Calculated properties

the gas-phase dissociation Mo(NtBu)F → Mo(NtBu) + F / PBE0-D3(BJ)//ωB97X-D3(BJ) (remark: not checked against measurements; a ground state's spin is unsure) / BDE(0 K) 6.38 eV
F atom loss from gaseous CH3CHF to form CH3CH, parent molecule: 1-fluoroethyl radical / ωB97M-V//ωB97X-D3(BJ) (remark: not checked against measurements; a ground state's spin is unsure) / BDE(0 K) 5.24 eV
Se–Br bond in gas-phase SeBr / PBE0-D3(BJ)//ωB97X-D3(BJ) (remark: not checked against measurements) / BDE(0 K) 2.45 eV
O atom loss from gaseous TeO3 to form TeO2 / PBE0-D3(BJ)//ωB97X-D3(BJ) (remark: not checked against measurements) / BDE(0 K) 1.76 eV
the gas-phase dissociation BCl3(OH2) → BCl2(OH2) + Cl / PBE0-D3(BJ)//ωB97X-D3(BJ) (remark: not checked against measurements) / BDE(0 K) 4.86 eV
gas-phase dissociation Rh(MeCp)(cod) → Rh(MeCp) + cod, cod: 1,5-cyclooctadiene / B2GP-PLYP-D3(BJ)//ωB97X-D3(BJ) (remark: not checked against measurements) / BDE(0 K) 4.28 eV
gas-phase dissociation SiH(OEt) → Si(OEt) + H / ωB97M-V//ωB97X-D3(BJ) (remark: not checked against measurements) / BDE(0 K) 3.22 eV
Cl atom loss from gaseous SnF3Cl to form SnF3 / PBE0-D3(BJ)//ωB97X-D3(BJ) (remark: not checked against measurements) / BDE(0 K) 3.49 eV
HfCl(OH) → HfCl + OH (gas phase) / ωB97M-V//ωB97X-D3(BJ) (remark: not checked against measurements; the spin-orbit correction may lower a closed shell slightly too much) / BDE(0 K) 5.76 eV
gas-phase dissociation BH2(OMe) → BH(OMe) + H / B2GP-PLYP-D3(BJ)//ωB97X-D3(BJ) (remark: not checked against measurements) / BDE(0 K) 4.36 eV
the gas-phase dissociation GeF4 → GeF3 + F / CCSD(T)//ωB97X-D3(BJ) (remark: not checked against measurements) / BDE(0 K) 5.43 eV
gas-phase dissociation SnMe3(NHMe) → SnMe3 + NHMe / PBE0-D3(BJ)//ωB97X-D3(BJ) (remark: not checked against measurements) / BDE(0 K) 2.82 eV